Calculated properties

Compound & System & Theory & Remark & Energy (enthalpy) relative to AbBcA BaCcB stacking [meV per unit cell] & d$_{int}$ (distance between the layers' facing atomic planes) [Å] \\
\hline
bilayer of α-In2Se3-type In2S3 (fourfold side up) on α-In2Se3-type In2S3 (fourfold side down) in AbBcA AcBbA stacking & under a normal load of 4 GPa, stacking sequence read from the bottom, uppercase = anion & rev-vdW-DF2 & not checked against measurements; a layer's own planes slip at some shifts, so it may keep its form only by symmetry & 351.27 & 3.232 \\